Computed values

Calculations on a neutral Pd vacancy in PdNi3B2 in Fmm2 (36-atom cell, from the pure elements) with r²SCAN+rVV10 yield an E_form of 1.07 eV.
Calculations on a neutral Sr vacancy (V_Sr) in intermetallic SrAuZn₂Sn in No. 107 (pure-element reservoirs, 25-atom supercell) with HSE06 (remark: doubtful: it includes the strain energy of another functional's geometry) yield an E_form of 3.31 eV.
Calculations on a neutral Al-on-Sb antisite (Al_Sb) (next to 2 Al and 2 In) in ordered In₀.₇₅Al₀.₂₅Sb in No. 5 (pure-element reservoirs, 48-atom supercell) with optB86b-vdW (remark: doubtful: it includes the strain energy of another functional's geometry) yield an E_form of 1.56 eV.
Calculations on a neutral Zr vacancy (Vac_Zr) in intermetallic ZrVPt₆ in No. 123 (pure-element reservoirs, 32-atom supercell) with r²SCAN+D3(BJ) yield an E_form of 4.75 eV.
Calculations on the neutral Ba self-interstitial (Baᵢ) in intermetallic Ba₄Ni in No. 43 (Ni-rich environment, 30 atoms per supercell) with r2SCAN yield an E_form of 1.33 eV.
Calculations on a neutral Po vacancy (V_Po) (5-fold site) in CaLu₂Po₄ in No. 10 (pure-element reservoirs, 28-atom supercell) with AM05 (remark: doubtful: it includes the strain energy of another functional's geometry) yield an E_form of 3.47 eV.
Calculations on a neutral As vacancy (V_As) (site 4 of 4) in InGa₄NAs₄ in No. 8 (pure-element reservoirs, 30-atom supercell) with r²SCAN+D3(BJ) yield an E_form of 2.78 eV.
Calculations on a neutral La vacancy (V_La) (site 1 of 2) in La₈Ge₅As in No. 82 (pure-element reservoirs, 28-atom supercell) with HSE06 (remark: doubtful: it includes the strain energy of another functional's geometry) yield an E_form of 2.95 eV.
Calculations on a neutral Pt-on-Ag antisite (Pt_Ag) (next to 5 Ag and 7 Pt) in intermetallic Pt₇Ag₅ in No. 25 (Pt-rich environment, 36 atoms per supercell) with MACE-MPA-0 (machine-learned potential) yield an E_form of 0.17 eV.
With HSE06, we obtain for a neutral Sr vacancy (V_Sr) (4-fold site) in intermetallic Sr₅Au₂Ga in No. 69 (pure-element reservoirs, 32-atom supercell) (remark: doubtful: it includes the strain energy of another functional's geometry) an E_form of 0.54 eV.
With r2SCAN, we obtain for a neutral Ti-on-Zr antisite (Ti_Zr) in ordered Zr₀.₅Ti₀.₅Zn₂ in No. 216 (pure-element reservoirs, 24-atom supercell) an E_form of 0.37 eV.
Calculations on a neutral Cu-on-Mg antisite (Cu_Mg) in intermetallic MgSc₄Ir₂Cu in No. 166 (pure-element reservoirs, 32-atom supercell) with PBEsol yield an E_form of -0.49 eV.
With r²SCAN+SOC, we obtain for a neutral Cd vacancy (V_Cd) in cadmium mercury telluride CdHg₂Te₃ in No. 25 (pure-element reservoirs, 24-atom supercell) (remark: doubtful: it includes the strain energy of another functional's geometry) an E_form of 2.29 eV.
With r2SCAN, we obtain for a neutral H vacancy in Ba2NH in R3m (28-atom cell, from the pure elements) an E_form of 1.02 eV.
With r2SCAN, we obtain for a neutral Bi-on-Ba antisite in Ba4BiP in P4/mmm (24-atom cell, from the pure elements) an E_form of 0.15 eV.
Calculations on a neutral Ba vacancy (next to 5 Ag and 2 Ga) in Ba4Ag3Ga in Pmm2 (32-atom cell, from the pure elements) with r²SCAN+D3(BJ)-ATM+SOC yield an E_form of 1.94 eV.